With r2SCAN meta-GGA, we obtain for a near-interface Si vacancy in Si₂N₂O/Si(001) (5.0 Å from interface 2 into the Si, bonded to 4 Si atoms) (remark: one site in one model; a nearby site is lower; a lower state of another sort isn't counted; the same calculation in HSE06 missed its lab check) a transition level above valence band of Si (0/-1) of 0.63 eV. Calculations on interstitial V in amorphous ZrB₂ (relaxation started from the biggest holes in the network, averaged over sites) with r2SCAN meta-GGA (remark: not checked against measurements; a learned potential made the glass) yield a solution energy (against bulk V) of 0.19 eV. Calculations on GaSb:Be (F-43m, N_Be = 2.7×10²⁰ cm⁻³, 1.56% of Ga sites) (regular array of uncharged dopant atoms, r2SCAN+rVV10-optimized cell of the undoped host, spin-orbit effects omitted) with LAK on r2SCAN geometries (remark: the same calculation in HSE06 missed its lab check) yield a calculated change in the band gap (undoped host with as many holes in jellium) of -0.003 eV, a rise of the absorption edge (undoped host with as many holes in jellium) of 0.317 eV, an optical effective mass (undoped host with as many holes in jellium) of 0.311 m_e and a unscreened plasma energy (undoped host with as many holes in jellium) of 1.10 eV. Calculations on substitutional Tc on the Zr site in monoclinic ZrO₂ (net magnetization 2 μB (q = -3), 1 μB (q = -4), metastable geometry for q = -4) with r2SCAN meta-GGA (remark: one charge is never the lowest (negative U); the spin is unsure; one charge would lose its carrier to a band; this method missed its lab check) yield a transition level above valence band (-3/-4) of 4.47 eV and a transition level below conduction band (-3/-4) of -0.31 eV. Calculations on an O atom (of a hydroxyl; neighbours Zn at 1.97 Å (which has 4 O), Zn at 2.04 Å (4 O), Zn at 2.12 Å (5 O); H at 0.987 Å; 0.99 Å from the defect) at interstitial H (charge +1; as a hydroxyl; nearest metals Zn at 2.4 Å, Zn at 2.4 Å, Zn at 2.5 Å, Zn at 2.5 Å and Zn at 2.7 Å) in a-GaZnO (Ga:Zn = 1:5) (convolved with a 1 eV broadening function, energies calibrated on the observed peak of ZnO) with r2SCAN with a full core hole (remark: such values missed their lab check; a learned potential made the glass) yield an onset of the O K-edge absorption (where the cross-section reaches 0.25 Mb) of 533.78 eV, a centroid of the O K-edge absorption (over 528 to 548 eV) of 539.45 eV and a peak energy of the O K-edge absorption (the only peak) of 538.1 eV. Calculations on a C atom (bonded to H and 2 C; C-C 1.38 to 1.41 Å) of intact adsorbed Pt(MeCp)Me3 on bare GaAs(110) surface (adsorbate coverage of 0.74 per nm²) with PBEsol ΔSCF on r2SCAN+rVV10 geometries (remark: not checked against measurements; partly dissociated, with a bond stretched by over 18%) yield a core-level C 1s binding-energy shift (relative to C bonded to H, 2 C and Pt in gaseous Pt(MeCp)Me3, 1.43, 1.43 and 2.33 Å from its heavy neighbours) of -1.22 eV. With HSE06 ΔSCF, we obtain for an N atom (bonded to 4 Ga at 1.91 to 1.97 Å; 2.6 Å from the defect's centre; 1.6 Å into the GaN from the interface at the Ga face (0001) of GaN) at an N vacancy with added F (charge 0; 2.2 Å into the GaN from the interface at the Ga face (0001) of GaN) in a stack of coherently strained Al₀.₂₅Ga₀.₇₅N on GaN(0001) (remark: atoms' shifts narrowly missed their lab check; one small model of the interface; the alloy is an ordered stand-in) a core-level N 1s binding-energy shift (relative to the mean line inside the GaN without the defect) of 0.06 eV. Calculations on substitutional W on the Hf site neighboring substitutional Si on the Hf site in ordered Hf₀.₅Zr₀.₅O₂ (Pc, No. 7) (polar orthorhombic phase, Hf and Zr in alternate (001) planes, charge -1, spin 3/2, about C1 symmetry, nucleus: Zr with 7 O at 2.05 to 2.28 Å, 3.42 Å from the atom with the most spin) with DD-PBE0 on HSE06 geometries yield a net spin on the atom (in its Voronoi cell) of 0.014 electrons. With r2SCAN+rVV10, we obtain for a C atom (bonded to 3 H and C) of intact adsorbed acetic acid on fluorinated wurtzite ZnO(10-10) (F coverage 11.9 nm⁻²) (adsorbate coverage of 0.75 per nm²) (remark: the surface is metastable, as it has a lower form) a bond length C-H of 1.09 Å, a bond length C-C of 1.48 Å and a height above the adsorbate-free surface's top heavy atom of 1.7 Å. Calculations on an antipolar Pbca Hf₀.₅Zr₀.₅O₂ (001) slab in vacuum (6 cation layers) (10.0 × 5.2 × 5.1 Å indexing cell, Hf,Zr alternating planes, bare, 1 Sr_Hf with 1 V_O per 53 Å² cell, dopants in the sub-surface cation layer) with one-shot HSE06 on r2SCAN+rVV10 orbitals and geometries (remark: not checked against measurements; includes a lasting rearrangement of the host) yield a solution energy (taking up rock-salt SrO and giving off monoclinic HfO2) of -0.597 eV per Sr. Calculations on I abstraction from ZrI₄* by adsorbed Al(CH₃CH(CH₂)CH₃)3, giving Al(CH₃CH(CH₂)CH₃)3I* and ZrI₃*, on D023-structured ZrAl₃(110) with Al termination with harmonic transition-state theory on RPBE//rev-vdW-DF2 (remark: an adsorbate has partly split; only an estimate, as no saddle converged; a reactant or product has no intact minimum) yield a log10 of the backward rate constant in s⁻¹ (300 °C, per site at unit coverages) of 3.3. With HSE06 hybrid DFT, we obtain for Ti substituting for Al near the a-Al₂O₃/a-InGa₃Zn₂O₈ interface (0.0 Å from interface 1 in a-InGa₃Zn₂O₈, coordinated by 5 O) (remark: one site in one model; shallow levels aren't counted) a stable charge across the gap of amorphous InGa3Zn2O8 of 1 e. With LC-ωPBE-D3(BJ)/SMD//B3LYP-D4 with no outer waters, we obtain for the aqueous conversion of [Cd(C2H7NO)(OH)(H2O)4]⁺ (octahedral, singlet, ligand bound by 1 amine N, protonated at alcohol O) to [Cd(C2H7NO)(OH)(H2O)2]⁺ (square pyramidal, singlet, ligand bound by 1 alcohol OH and 1 amine N, protonated at coordinated alcohol O) (balanced by liquid water; ligand, in any protonation state: ethanolamine) (remark: not checked against measurements) a standard Gibbs energy change at 25 °C of -20.3 kJ/mol. With r2SCAN molecular dynamics, we obtain for the recoil ejection of HfF2 from the surface of rearranged form of bare monoclinic HfO2(001), then modified (O replaced by 2 F: 2.8 per nm²) (kick along the outward normal to the group HfF2 as a whole with ligands that it shared with its neighbours, which has 4 Hf-O and 2 F-Hf bonds to the surface and whose Hf lies 1.21 Å below the highest atom, 1.06 nm² cell at 0 K, one trajectory after a recoil of 21.6 eV) a gain in potential energy (at 113.37 fs) of 12.51 eV, a gain in potential energy (at 140.59 fs) of 13.24 eV, a gain in potential energy (at 169.65 fs) of 13.99 eV and a gain in potential energy (at 201.2 fs) of 15.76 eV. With r2SCAN+rVV10, we obtain for trisilylamine adsorbed on β-Si3N4(0001) with 6.0 OH and 6.0 NH per nm² (molecular adsorption, coverage 0.67 nm⁻²) (remark: the surface is metastable, as it has a lower form) a net Bader charge on the adsorbate of 0.03 e and a vacuum level shift on adsorption of -0.08 eV. Calculations on an isolated 2.83 nm thick (001) slab of Os₂Al₃ (I4/mmm, No. 139) (20 atomic planes, Al termination top and bottom, bulk-truncated d_12(Al–Os) = 1.26 Å, 300 K, I ∥ [010]) with r2SCAN meta-GGA (remark: not checked against measurements) yield a ballistic conductance per width of 19.0 G₀/nm, a ballistic conductance per cross-sectional area of 0.520 ×10¹⁵ S/m², a ratio to the bulk's ballistic conductance per area of 0.974 and a ratio to the bulk's conductivity (at the same constant relaxation time) of 1.01. Calculations on Si-N bond scission by aqueous HF in Si(OH)₃-NH₂ (a model cluster for Si3N4) (etchant at 1 mol/L, no additional explicit waters, associative path) with DLPNO-CCSD(T)/CBS//B3LYP-D4 plus ωB97M-V/SMD solvation (remark: this method missed its lab check; the change with temperature is unreliable; ωB97M-V's Si-N barriers are far below those from measured etch rates) yield a log10 of the Eyring rate per bond in s⁻¹ (80 °C, 1 mol/L of etchant) of 8.1. With r2SCAN meta-GGA, we obtain for Co substituting for Ni at the coincidence interface of NiAl(110) with Si-terminated 3C-SiC(111) (substitutional at the most loosely packed Ni site, 1.16 nm² per solute, 10:14 supercell matching, rotation 10.9°, in-plane strain in SiC of 1.4% and -0.6%) (remark: not checked against measurements; an idealized interface, with no sites tried inside the SiC) a segregation energy from a substitutional site in bulk NiAl (negative if bound) of -0.01 eV. With r2SCAN meta-GGA, we obtain for As-vacancy defect near the interface between Al₂O₃ and In₀.₅Ga₀.₅As(110) (9.1 Å into the In0.5Ga0.5As from interface 2, the lower (110) face of In0.5Ga0.5As against Al2O3, at a site bonded to 2 Ga + 2 In, Fermi level at the VBM of In0.5Ga0.5As, against grey As) (remark: one site in one model; not checked against measurements) a formation energy (charge +3) of 3.41 eV, a formation energy (charge +2) of 3.18 eV, a formation energy (charge +1) of 2.46 eV, a formation energy (charge 0) of 3.00 eV, a formation energy (charge -1) of 3.30 eV and a formation energy (charge -2) of 4.21 eV. With r2SCAN meta-GGA, we obtain for a Zn atom (bonded to 4 O; 3.79 Å from the defect) at an O vacancy holding two H (charge +2; as one H on metal and a hydroxyl; the missing O was bonded to 1 Ga and 3 Zn; nearest metals Ga at 1.6 Å, Zn at 2.1 Å, Zn at 2.1 Å, Zn at 2.6 Å and In at 3.4 Å) in amorphous In-Ga-Zn oxide (In:Ga:Zn = 1:3:6) (remark: not checked against measurements; a learned potential made the glass; without the cell's charged background, about 0.2 eV higher per unit of positive charge; with the core hole its sign may differ) an initial-state Zn 1s binding-energy shift (relative to its element's mean in the defect-free film) of -0.02 eV and an initial-state Zn 1s binding-energy shift (relative to the same atom without the defect) of -0.03 eV. Calculations on the reaction Ni(acac)2* → Ni(CH3C(O)CHC(CH2)O)(acac)* + H* on Ni/Si-terminated NiSi(111) precovered with 3.9 CH3 per nm² (1.54 nm² cell, acac: acetylacetonate) with r2SCAN+rVV10//rev-vdW-DF2 (remark: the same calculation in rev-vdW-DF2 missed its lab check on clean surfaces' barriers; any barrier to entering the layer is left out) yield an energy of the transition state relative to the gas-phase reactant of -0.48 eV. Calculations on an added F atom at a regular Ge-Ge bond near the GeO₂/Ge(001) interface (at a depth of 1.1 Å in the Ge from interface 1) with HISS (remark: one site in one model; shallow levels aren't counted) yield a stable charge with the Fermi level at the VBM of Ge of 1 e and a stable charge with the Fermi level at the CBM of Ge of -1 e. With r2SCAN meta-GGA, we obtain for an O atom (bonded to 3 In; 2.93 Å from the defect) at an O vacancy holding one H (charge +1; as H on metal; the missing O was bonded to 1 In and 2 Ga; nearest metals Ga at 1.9 Å, Ga at 2.5 Å, In at 2.6 Å, In at 2.9 Å and Ga at 3.6 Å) in a-InGaO (In:Ga = 2:1) (remark: such values missed their lab check; a learned potential made the glass) a quadrupole coupling C_Q of ¹⁷O of 5.28 MHz and a field-gradient asymmetry η of 0.35. With LAK on r2SCAN geometries, we obtain for a Ga atom (bonded to 5 O; 2.40 Å from the defect) at an O vacancy holding two H (charge +2; as one H on metal and a hydroxyl; the missing O was bonded to 3 Ga; nearest metals Ga at 1.9 Å, Ga at 1.9 Å, Ga at 3.1 Å, Ga at 3.8 Å and Ga at 3.9 Å) in a-InGaO (In:Ga = 1:5) (remark: such values missed their lab check; a learned potential made the glass) a quadrupole coupling C_Q of ⁷¹Ga of -20.2 MHz.